Computed values

crystal & symmetry & case & method & remark & result \\
\hline
Mg$_{2}$Hg$_{4}$Te$_{3}$Se$_{3}$ & P1, No. 1 & - & DD-RSH-CAM & - & computed bandgap 1.00 eV \\
TiCu$_{2}$Ge & P4/mmm, No. 123 & - & DFT (r2SCAN) & - & electrical resistivity at 300 K 24.4 μΩ·cm \\
Pb$_{2}$SnSSe$_{2}$ & P$\bar{3}$m1, No. 164 & - & TPSSh & - & cell volume per atom 27.8 Å3/atom \\
InAlBi2 & Pmmn & - & DFT-PBEsol & - & formation energy 0.08 eV per atom \\
CrPdFe$_{3}$Ni & R3m, No. 160 & - & PET-OMat-S (machine-learned potential) & - & cell volume per atom 12.5 Å3/atom \\
Ga$_{4}$N$_{3}$As & Pmm2, No. 25 & - & hybrid DFT (HSE06) & - & electronic DOS in a window of about ±0.2 eV centered on the Fermi energy 0.039 states/eV per atom \\
Al4PAs2Sb & R3m & at 3 GPa & DFT-PBEsol & without LO-TO splitting & highest optical phonon frequency at Γ 440 cm^-1 \\
CaSr$_{4}$Se$_{3}$S$_{2}$ & Cm, No. 8 & - & hybrid DFT (HSE06) & - & computed minimum direct energy gap 3.556 eV \\